Calculated properties

* bare monoclinic ZrO2(-111), surface Zr atom (bonded to 6 O, and to O of the adsorbate; 1.0 Å below the adsorbate-free surface's top heavy atom; one of 2 alike) beside intact adsorbed hexafluoroacetylacetone (enol), coverage 0.75 per nm²: r²SCAN ΔSCF on r²SCAN+rVV10 geometries (remark: its lab check passed, but had no case like this; at best metastable, as a reacted form is lower; less sure for a transition metal in a compound) Zr 3d5/2 BE shift from the substrate signal 0.13 eV, initial-state term of ΔE_B(Zr 3d5/2) relative to the substrate line 0.11 eV, final-state contribution to the Zr 3d5/2 core-level shift relative to the substrate peak 0.02 eV